First-principles data

a-Hf0.83La0.17O1.915
functional: r2SCAN+rVV10
remark: a learned potential made the glass
dens.: 8.866 g/cc
tensile modulus: 138 GPa
average cation coordination number: 6.56
average bond distance: 2.187 Å
formation energy: -3.75 eV atom⁻¹

a-Al0.77Zr0.23O1.615
functional: r2SCAN
remark: a learned potential made the glass
ε(0): 12.8

a-SiO2-SrO-MgO (39 mol% SrO and 22 mol% MgO, balance SiO2)
functional: a learned potential
dens.: 3.484 g/cc
atomic number density: 68.97 atoms/nm³
average cation coordination number: 5.318

a-As24Ge15Se23Te38
functional: r2SCAN with HSE06's shift
remark: a learned potential made the glass
index of refraction at 1550 nm: 3.568

amorphous Al29Ti59Zr12 alloy
functional: r2SCAN
remark: a learned potential made the glass
dens.: 4.434 g/cc
mean coordination number ⟨r⟩: 12.1
average bond distance: 2.913 Å
formation energy: -0.133 eV atom⁻¹

amorphous Zn50Al28Sn15Ga7 oxide
functional: r2SCAN+rVV10
remark: a learned potential made the glass
dens.: 5.051 g/cc
tensile modulus: 113 GPa
average cation coordination number: 4.57
average bond distance: 1.947 Å
formation energy: -2.12 eV atom⁻¹

amorphous Fe73B22P5
functional: r2SCAN
remark: a learned potential made the glass
dens.: 7.158 g/cc
mean coordination number ⟨r⟩: 12.1
average bond distance: 2.456 Å
formation energy: -0.0370 eV atom⁻¹

amorphous Ga2O3/GeO2-doped SnO2 (12.4 mol% Ga2O3 and 7.9 mol% GeO2)
functional: r2SCAN with HSE06's shift
remark: a learned potential made the glass
index of refraction at 633 nm: 2.038